Simulation summary

Task: estimate the r2SCAN result for RbCoUS3 (Cmcm, No. 63).
Answer: density of states at the Fermi energy 0.26 per eV per atom and band-structure Sommerfeld coefficient γ_band 3.66 mJ/(mol K²)

Q: What does r2SCAN give for Sr3Au (P4/mmm, No. 123)?
A: The density of states at the Fermi energy is 0.55 per eV per atom and the band-structure Sommerfeld coefficient γ_band is 5.16 mJ/(mol K²).

Q: What does r2SCAN give for Y6Cu2Ag (Immm, No. 71)?
A: The density of states at the Fermi energy is 0.84 per eV per atom and the band-structure Sommerfeld coefficient γ_band is 17.82 mJ/(mol K²).

Task: estimate the r2SCAN+rVV10 result for La6AsP4 (Cmcm, No. 63).
Answer: density of states at the Fermi energy 0.40 per eV per atom and band-structure Sommerfeld coefficient γ_band 10.4 mJ/(mol K²)

Task: estimate the r2SCAN result for Ca2La3Sn3 (P63/mcm).
Answer: density of states at the Fermi energy 0.11 per eV per atom and band-structure Sommerfeld coefficient γ_band 2.08 mJ/(mol K²)

Task: estimate the r2SCAN+rVV10 result for Ba4PN (P2/m, No. 10).
Answer: density of states at the Fermi energy 0.06 per eV per atom and band-structure Sommerfeld coefficient γ_band 0.90 mJ/(mol K²)

Q: What does r2SCAN give for ZrTiNb (Pm, No. 6)?
A: The density of states at the Fermi energy is 1.15 per eV per atom and the band-structure Sommerfeld coefficient γ_band is 8.16 mJ/(mol K²).

Task: estimate the r2SCAN+U result for CuMnFe4O8 (F-43m, No. 216).
Answer: density of states at the Fermi energy 0.07 per eV per atom and band-structure Sommerfeld coefficient γ_band 2.4 mJ/(mol K²)